{"formula": "CdAl3PbAs5", "sg": "P1", "case": "neutral vacancy on the Cd sublattice (V_Cd)", "xc": "r2SCAN+rVV10", "M_tot(with vacancy) − M_tot(pristine) [Bohr magnetons]": 0.97}
{"formula": "Ba4Bi2O", "sg": "I4mm", "case": "neutral vacancy on the Ba sublattice (V_Ba)", "xc": "r2SCAN+rVV10", "M_tot(with vacancy) − M_tot(pristine) [Bohr magnetons]": 0.00}
{"formula": "Sr8O7", "sg": "Fm-3m", "case": "neutral vacancy on the Sr sublattice (V_Sr)", "xc": "r2SCAN meta-GGA", "M_tot(with vacancy) − M_tot(pristine) [Bohr magnetons]": 0.00}
{"formula": "Cu13Ta3Nb9O36", "sg": "P1", "case": "neutral vacancy on the O sublattice (V_O)", "xc": "r2SCAN meta-GGA", "M_tot(with vacancy) − M_tot(pristine) [Bohr magnetons]": 0.47}
{"formula": "Ba10CuB5N12", "sg": "Imma", "case": "neutral vacancy on the Ba sublattice (V_Ba)", "xc": "r2SCAN+rVV10", "remark": "unsure", "M_tot(with vacancy) − M_tot(pristine) [Bohr magnetons]": 0.00}
{"formula": "CsBa7Hf8N16", "sg": "Amm2", "case": "neutral N vacancy", "xc": "r2SCAN meta-GGA", "M_tot(with vacancy) − M_tot(pristine) [Bohr magnetons]": 0.98}
{"formula": "BeZnSi2As4", "sg": "P-42c", "case": "neutral vacancy on the Zn sublattice (V_Zn)", "xc": "r2SCAN meta-GGA", "M_tot(with vacancy) − M_tot(pristine) [Bohr magnetons]": 0.81}
{"formula": "Hf2CN", "sg": "R-3m", "case": "neutral vacancy on the Hf sublattice (V_Hf)", "xc": "r2SCAN meta-GGA", "M_tot(with vacancy) − M_tot(pristine) [Bohr magnetons]": 0.00}
{"formula": "Y5Ag2Sb", "sg": "I4/mcm", "case": "neutral vacancy on the Sb sublattice (V_Sb)", "xc": "r2SCAN+rVV10", "M_tot(with vacancy) − M_tot(pristine) [Bohr magnetons]": 0.00}
{"formula": "AgHg3InTeS4", "sg": "P1", "case": "neutral vacancy on the Ag sublattice (V_Ag)", "xc": "r2SCAN+rVV10", "M_tot(with vacancy) − M_tot(pristine) [Bohr magnetons]": 0.00}
{"formula": "Al4SbAs3", "sg": "P-43m", "case": "neutral vacancy on the Al sublattice (V_Al)", "xc": "r2SCAN+rVV10", "M_tot(with vacancy) − M_tot(pristine) [Bohr magnetons]": 0.00}
{"formula": "Ti3V2W(PO4)6", "sg": "R3", "case": "neutral vacancy on the W sublattice (v_W)", "xc": "r2SCAN+U", "M_tot(with vacancy) − M_tot(pristine) [Bohr magnetons]": -4}
{"formula": "Hf5TaPt6In4Sb2", "sg": "C2", "case": "neutral vacancy on the In sublattice (V_In)", "xc": "r2SCAN meta-GGA", "M_tot(with vacancy) − M_tot(pristine) [Bohr magnetons]": 0.00}
{"formula": "Bi2Te3", "sg": "P-3m1", "case": "neutral vacancy on the Bi sublattice (V_Bi)", "xc": "r2SCAN+rVV10", "M_tot(with vacancy) − M_tot(pristine) [Bohr magnetons]": 1.7}
{"formula": "HfGe2MoTe3O2F16", "sg": "C2", "case": "neutral vacancy on the Te sublattice (V_Te)", "xc": "r2SCAN+rVV10", "M_tot(with vacancy) − M_tot(pristine) [Bohr magnetons]": 0.00}
{"formula": "PbSc2Se4", "sg": "Pnma", "case": "neutral Se vacancy", "xc": "r2SCAN+rVV10", "M_tot(with vacancy) − M_tot(pristine) [Bohr magnetons]": 0.00}
{"formula": "Tm5SiS5", "sg": "C2/m", "case": "neutral S vacancy", "xc": "r2SCAN meta-GGA", "remark": "4f moments left out", "M_tot(with vacancy) − M_tot(pristine) [Bohr magnetons]": 0.00}
{"formula": "BiAlO4", "sg": "I41md", "case": "neutral vacancy on the O sublattice (V_O)", "xc": "r2SCAN meta-GGA", "M_tot(with vacancy) − M_tot(pristine) [Bohr magnetons]": 0.00}
{"formula": "LaCu3V4O12", "sg": "Im-3", "case": "neutral O vacancy", "xc": "r2SCAN meta-GGA", "M_tot(with vacancy) − M_tot(pristine) [Bohr magnetons]": 2}
{"formula": "Sr14Ni7O27", "sg": "Immm", "case": "neutral vacancy on the O sublattice (V_O)", "xc": "r2SCAN+U", "M_tot(with vacancy) − M_tot(pristine) [Bohr magnetons]": 2.03}
{"formula": "KCuHfTeSe2", "sg": "Cmcm", "case": "neutral vacancy on the Cu sublattice (V_Cu)", "xc": "r2SCAN+rVV10", "M_tot(with vacancy) − M_tot(pristine) [Bohr magnetons]": 0.00}
{"formula": "WMoO6", "sg": "P3", "case": "neutral vacancy on the O sublattice (V_O)", "xc": "r2SCAN meta-GGA", "M_tot(with vacancy) − M_tot(pristine) [Bohr magnetons]": 0.00}
{"formula": "Mn3CoSi4", "sg": "R3", "case": "neutral vacancy on the Co sublattice (V_Co)", "xc": "r2SCAN meta-GGA", "M_tot(with vacancy) − M_tot(pristine) [Bohr magnetons]": -1.49}
{"formula": "FeCo2Pt3", "sg": "Cmmm", "case": "neutral vacancy on the Fe sublattice (V_Fe)", "xc": "r2SCAN meta-GGA", "M_tot(with vacancy) − M_tot(pristine) [Bohr magnetons]": -2.75}
{"formula": "Sc2AgGa", "sg": "Fm-3m", "case": "neutral vacancy on the Ga sublattice (V_Ga)", "xc": "r2SCAN meta-GGA", "M_tot(with vacancy) − M_tot(pristine) [Bohr magnetons]": 0.00}
{"formula": "Er8WMo7O24", "sg": "P-1", "case": "neutral vacancy on the Mo sublattice (V_Mo)", "xc": "r2SCAN+U", "remark": "4f moments left out", "M_tot(with vacancy) − M_tot(pristine) [Bohr magnetons]": 4}
{"formula": "La12BiMg3Al5Se27", "sg": "P3", "case": "neutral vacancy on the Se sublattice (V_Se)", "xc": "r2SCAN meta-GGA", "M_tot(with vacancy) − M_tot(pristine) [Bohr magnetons]": 0.00}
{"formula": "Pr2Pd2O7", "sg": "Fd-3m", "case": "neutral vacancy on the O sublattice (V_O)", "xc": "r2SCAN meta-GGA", "remark": "4f moments left out", "M_tot(with vacancy) − M_tot(pristine) [Bohr magnetons]": 0.00}
{"formula": "Mn3FeTa2N6", "sg": "P21", "case": "neutral vacancy on the Ta sublattice (V_Ta)", "xc": "r2SCAN meta-GGA", "M_tot(with vacancy) − M_tot(pristine) [Bohr magnetons]": 1}
{"formula": "HfAl8C7", "sg": "R3m", "case": "neutral vacancy on the Al sublattice (V_Al)", "xc": "r2SCAN meta-GGA", "M_tot(with vacancy) − M_tot(pristine) [Bohr magnetons]": 0.00}
{"formula": "Ag6Ga7O14", "sg": "R-3", "case": "neutral O vacancy", "xc": "r2SCAN meta-GGA", "M_tot(with vacancy) − M_tot(pristine) [Bohr magnetons]": 0.00}
{"formula": "Ba2PbSi2O6(SO4)", "sg": "Pnma", "case": "neutral vacancy on the O sublattice (V_O)", "xc": "r2SCAN meta-GGA", "M_tot(with vacancy) − M_tot(pristine) [Bohr magnetons]": 0.00}